BeIn2SnAs2P2 in C2, at 3 GPa | PET-OMat-S (machine-learned potential) (remark: without LO-TO splitting) | highest zone-center phonon frequency 565 cm⁻¹
AgLaSrSe3 in Cmcm | DFT (r2SCAN) (remark: without LO-TO splitting) | highest zone-center phonon frequency 175 cm⁻¹
Ta2TiSi2C5 in P3m1 | DFT (PBEsol) (remark: without LO-TO splitting) | highest zone-center phonon frequency 780 cm⁻¹
CoSbS4 in C2/m | rVV10 (remark: without LO-TO splitting) | highest zone-center phonon frequency 346 cm⁻¹
PbSrC4N4S4 in C2 | DFT (r2SCAN) (remark: without LO-TO splitting) | highest zone-center phonon frequency 2086 cm⁻¹
Sn2SiC in P3m1 | DFT (r2SCAN) (remark: without LO-TO splitting) | highest zone-center phonon frequency 544 cm⁻¹
V2TiSiC4 in P3m1 | DFT (r2SCAN) (remark: without LO-TO splitting) | highest zone-center phonon frequency 748 cm⁻¹
CdSrSi in P63/mmc | DFT (r2SCAN) (remark: without LO-TO splitting) | highest zone-center phonon frequency 275 cm⁻¹
WGa3 in Pmm2 | MACE-MPA-0 (machine-learned potential) (remark: without LO-TO splitting) | highest zone-center phonon frequency 189 cm⁻¹
Mg3Ge2ZnO6 in Pm, on the lattice of Mg3Sn2ZnO6 | r2SCAN+rVV10 (remark: without LO-TO splitting) | highest zone-center phonon frequency 602 cm⁻¹
CrFePt2 in I-4m2 | hybrid DFT (HSE06) (remark: without LO-TO splitting) | highest zone-center phonon frequency 230 cm⁻¹
Ca2RbCsSb2 in P4mm | MACE-MPA-0 (machine-learned potential) (remark: without LO-TO splitting) | highest zone-center phonon frequency 179 cm⁻¹
ZnP2 in I4122 | PET-OMAD-S (machine-learned potential) (remark: without LO-TO splitting) | highest zone-center phonon frequency 459 cm⁻¹
Sn2CGe in P63mc, -3.6% biaxial strain in the (10-10) plane | HSEsol (remark: without LO-TO splitting) | highest zone-center phonon frequency 606 cm⁻¹
B3NP2 in Imm2 | MACE-MPA-0 (machine-learned potential) (remark: without LO-TO splitting) | highest zone-center phonon frequency 613 cm⁻¹
L12 Ni3Ge, (111) plane strained biaxially by -4.5%, remaining dimensions unchanged | DFT-LDA (remark: without LO-TO splitting) | highest zone-center phonon frequency 397 cm⁻¹